## Hg5Pb3S6Se2 (P3m1)
GGA-PBEsol results
volume: 29.1 Å³/atom

## ordered PtTe0.25S0.75 (Pm)
HSE results
calculated band gap: 0.00 eV